{"formula": "ScRu2Ge2", "sg": "I4/mmm", "xc": "GGA-PBEsol", "incompressibility [GPa]": 156}
{"formula": "β-CuCNS", "sg": "P6_3mc", "case": "Al at the Cu position (Al_Cu), site fraction 1/18", "xc": "r²SCAN", "a [angstrom]": 3.777, "lattice parameter c [angstrom]": 10.95, "average nearest-neighbor distance at the doped site [angstrom]": 1.819, "per-atom volume change ΔV/V0 [%]": -0.250}
{"formula": "NbRh4Al5", "sg": "P4/mmm", "case": "(110) facet, film thickness 4.2 Å", "xc": "HSE", "remark": "doubtful: it includes the strain energy of another functional's geometry", "E_surf [J m-2]": 2.07}
{"formula": "Y3Pd3ZnCd2", "sg": "Amm2", "xc": "PET-MAD-S 1.6 (machine-learned potential)", "G_Hill [GPa]": 27.50, "Young's modulus (Voigt–Reuss–Hill average) [GPa]": 73.91, "maximum zone-centre vibrational frequency of the computational cell [cm^-1]": 172.6, "mixing energy relative to YPdZn and YPdCd in the P-62m structure [meV/atom]": 0.016, "Hill-averaged Poisson ratio": 0.344, "longitudinal acoustic velocity (polycrystalline average) [km s⁻¹]": 3.869}
{"formula": "Y3IrPtAgIn3", "sg": "P3", "case": "neutral Ag on the In site (Ag_In), supercell of 27 atoms", "xc": "r²SCAN", "DOS within ~0.4 eV of EF [states/eV per atom]": 0.540}
{"formula": "Zr2PtSi2Ge", "case": "(100) thin film, thickness t ≈ 8 Å (ordered-cell indices), Sn substitution at the outermost Ge sites", "xc": "HSE12", "calculated energy band gap [eV]": 0.00}
{"formula": "Rb5CoTeO2", "sg": "P4/mmm", "case": "Cs at the Rb position (Cs_Rb) (10-fold site), site fraction 1/20", "xc": "HSE", "calculated occupied-unoccupied gap [eV]": 1.855, "total spin magnetic moment of the cell [μ_B]": 8, "highest spin magnetic moment among all atomic sites [μ_B]": 1.941}
{"formula": "SrHfPt", "sg": "P4/nmm", "case": "(100) facet, film thickness 7.0 Å", "xc": "r²SCAN", "E_surf [J m-2]": 1.20}
{"formula": "InAl3Ga2Te3Se3", "sg": "Cm", "xc": "rev-vdW-DF2", "mixing energy relative to InGa5Te3Se3 and InAl5Te3Se3 in the Cm structure [meV/atom]": -4.848}
{"formula": "ordered BaAl2Si1.5Ge0.5", "sg": "C222", "case": "Sn at the Si position (Sn_Si) (5-fold site), site fraction 1/9", "xc": "HSE", "DOS within ~0.4 eV of EF [states/eV per atom]": 0.265}
{"formula": "CaRh2Si2", "sg": "I4/mmm", "case": "Ga at the Si position (Ga_Si), site fraction 1/10", "xc": "optB86b-vdW", "DOS within ~0.4 eV of EF [states/eV per atom]": 0.354}
{"formula": "body-centered cubic Na", "xc": "v2-sregTM", "remark": "doubtful: the k-mesh, or the interpolation on it, may be too coarse", "DOS within ~0.4 eV of EF [states/eV per atom]": 0.544}